{"compound": "CaIr2O5", "space_group": "#2", "method": "r²SCAN", "calculated Eg [eV]": 0.39}
{"compound": "Li2BeO2", "space_group": "P2", "method": "r²SCAN", "calculated Eg [eV]": 6.05}
{"compound": "NiPd2Cu", "space_group": "Fm-3m", "system": "j: 0.3, double counting: fixed, bands: pbesol, kelvin: 600", "method": "PBEsol+DMFT at 600 K with J = 0.3 eV and a fixed double counting", "DMFT magnetic-ion character of the band-edge states (lesser of the two edge values, 0 if there is no gap or a broad band defines it) [%]": 0.00}
{"compound": "Zr2AlSb2", "space_group": "#4", "method": "r2SCAN+rVV10", "volume per atom [Å³ per atom]": 21.6}
{"compound": "Ti2SiS5", "space_group": "P1", "method": "r2SCAN+rVV10", "net magnetic moment μ [Bohr magnetons per atom]": 0.01}
{"compound": "LaGa3O6", "space_group": "C2/c", "method": "r2SCAN+rVV10", "heat of formation [eV per atom]": -2.57}
{"compound": "Y2HfSi", "space_group": "#140", "method": "r²SCAN", "volume per atom [Å³ per atom]": 26.5}
{"compound": "Nb2Fe3Al", "space_group": "P63/mmc", "system": "(11-20) surface", "method": "r²SCAN", "surface energy σ [J/m²]": 2.49}